{"compound": "CrWGe2Si2", "space_group": "Amm2", "system": "+3% (001) biaxial strain, out-of-plane dimension fixed", "method": "PBE", "energy relative to the unstrained cell [meV/atom]": 31.02, "mean in-plane stress, positive in tension [GPa]": 11.28}
{"compound": "Zn3CdS2Se2", "space_group": "P3m1", "system": "uniaxial [1-100] strain of -1.2%", "method": "Stillinger-Weber (force field)", "energy relative to the unstrained cell [meV/atom]": 0.867, "uniaxial stress, positive in tension [GPa]": -1.037}
{"compound": "SiO2", "space_group": "P212121", "system": "+1.5% (100) biaxial strain, out-of-plane dimension fixed", "method": "Vashishta (force field)", "energy relative to the unstrained cell [meV/atom]": 1.390, "mean in-plane stress, positive in tension [GPa]": 1.079}
{"compound": "SnPbP2", "space_group": "R3m", "system": "(0001) biaxial strain, ε = +1.5%", "method": "LDA", "energy relative to the unstrained cell [meV/atom]": 3.708, "mean in-plane stress, positive in tension [GPa]": 1.292}
{"compound": "Cd3Hg2Zn2Te7", "space_group": "R3m", "system": "+2.25% biaxial strain in the (0001) plane, other dimensions held", "method": "CHGNet 0.3.0 (machine-learned potential)", "energy relative to the unstrained cell [meV/atom]": 5.547, "mean in-plane stress, positive in tension [GPa]": 1.109}
{"compound": "GeSi2O6", "space_group": "C2", "system": "(001) biaxial strain, ε = -1%", "method": "r2SCAN", "energy relative to the unstrained cell [meV/atom]": 1.041, "mean in-plane stress, positive in tension [GPa]": -0.877}
{"compound": "Cd2HgS3", "space_group": "P3m1", "system": "-1% biaxial strain in the (0001) plane", "method": "Stillinger-Weber (force field)", "energy relative to the unstrained cell [meV/atom]": 2.093, "mean in-plane stress, positive in tension [GPa]": -1.352}
{"compound": "ordered Zr0.5Ti0.5O2", "space_group": "Cmmm", "system": "uniaxial [001] strain of +1.5%", "method": "MACE-MPA-0 (machine-learned potential)", "energy relative to the unstrained cell [meV/atom]": 2.390, "uniaxial stress, positive in tension [GPa]": 4.245}
{"compound": "GaSe", "space_group": "I4/mcm", "system": "uniaxial [110] strain of -1.2%", "method": "r2SCAN", "energy relative to the unstrained cell [meV/atom]": 0.595, "uniaxial stress, positive in tension [GPa]": -0.559}
{"compound": "AlGaAsSb", "space_group": "Pmm2", "system": "uniaxial [100] strain of -0.75%", "method": "PBEsol", "energy relative to the unstrained cell [meV/atom]": 0.430, "uniaxial stress, positive in tension [GPa]": -0.692}
{"compound": "ordered In0.5Al0.5N", "space_group": "P3m1", "system": "(0001) biaxial strain, ε = -0.5%", "method": "SevenNet-0 (machine-learned potential)", "energy relative to the unstrained cell [meV/atom]": 0.688, "mean in-plane stress, positive in tension [GPa]": -1.669}
{"compound": "2H-SnS2", "space_group": "P-3m1", "system": "+2.4% biaxial strain in the (0001) plane, other dimensions held", "method": "PBE+D3(BJ)", "energy relative to the unstrained cell [meV/atom]": 11.83, "mean in-plane stress, positive in tension [GPa]": 3.415}